Simulation summary

Calculations on tetragonal Au$_6$Pd intermetallic (P4/mmm) with SOGGA yield a density of states within about 0.2 eV of the Fermi energy of 0.315 states/eV per atom. With MACE-MPA-0+D3(BJ) (machine-learned potential), we obtain for monoclinic BiSbAlS$_4$Br (Cm) (-0.8% biaxial strain in the (001) plane) an average volume per atom of 23 Å³ per atom. Calculations on rhombohedral InGa$_3$P$_3$Sb (R3m) with PBEsol yield a softest optical mode frequency at q = 0 (negative if unstable) of 26.72 1/cm. With PBEsol, we obtain for tetragonal HfTaNbRu$_3$ intermetallic (P4mm) (remark: without LO-TO splitting) a highest Γ-point phonon frequency of 213 1/cm. With PET-OMat-S (machine-learned potential), we obtain for trigonal cesium sodium zinc phosphide CsNaZn$_2$P$_2$ (P-3m1) an isotropic shear modulus μ (Hill approximation) of 26.33 GPa, an isotropic Young's modulus in the Voigt–Reuss–Hill (VRH) scheme of 64.55 GPa, a C$_{11}$ of 117.3 GPa, a C$_{12}$ of 33.45 GPa, a C$_{13}$ of 10.65 GPa and a C$_{33}$ of 48.96 GPa. With TPSSh, we obtain for tetragonal Pb$_2$TiSiO$_6$ (P4/mmm) a calculated direct band gap of 1.623 eV. With MACE-MPA-0 (machine-learned potential), we obtain for orthorhombic SrLaFe intermetallic (Cmcm) a formation enthalpy of 0.1 eV per atom. Calculations on monoclinic BiSbTe$_5$ (Cm) (-1% uniaxial strain along [010]) with rVV10 (remark: without LO-TO splitting) yield a highest Γ-point phonon frequency of 158 1/cm. Calculations on YNiRh (P-6m2) (on the lattice of YNiCu) with PBEsol yield a magnetic moment of 0.0 μB per atom. With r²SCAN+SOC, we obtain for tetragonal WAl$_4$ intermetallic (I4/m) a calculated band gap of 0.0 eV. Calculations on cubic PdIn$_2$ intermetallic (Fm-3m) with LDA yield a softest optical mode frequency at q = 0 (negative if unstable) of 135.7 1/cm. With HSE06, we obtain for tetragonal Fr$_2$WOCl$_5$ (I4mm) (at 8 GPa) an average volume per atom of 24 Å³ per atom.